Computed values

With ωB97X-D3(BJ), we obtain for gaseous MnCp(C2H4)(CO)2⁻ (doublet, in loosely held pieces, anion of: dicarbonyl(cyclopentadienyl)(ethylene)manganese) a Hirshfeld partial charge on manganese of -0.03 e and a Hirshfeld ρ_s(Mn) of 1.29.
Calculations on Cr on Al's site in wurtzite AlN in P63mc (charge -2, spin 5/2, about C3v symmetry, nucleus: Al with 4 N at 1.82 to 1.92 Å, 3.0 Å from the atom with the most spin, mean of 3 alike) with DD-PBE0 on HSE06 geometries yield a ²⁷Al quadrupolar coupling constant of -6.62 MHz and a Voronoi spin population of the atom of 0.027 electrons.
With binary-encounter-Bethe (BEB) theory on G0W0 levels//ωB97X-D3(BJ), we obtain for gaseous Sn(SH)4 (name: tetrakis(sulfanyl)tin) (remark: not checked against measurements) a position of the maximum in the electron ionisation cross-section of 59 eV.
With rev-vdW-DF2, we obtain for an ordered monolayer of the carboxylic acid C7H5F9O2 (R-COOH → RCOO* + H*, R = 1H,1H,2H,2H-perfluorohexyl, H* on a surface anion) on α-Al2O3 (surface orientation (0001), no adsorbates) (3.41 molecules/nm², 2 per cell) (remark: this kind of calculation missed its lab check; such changes were mostly too negative) a work function change upon coating (vacuum level shift, no band bending) of 0.90 eV.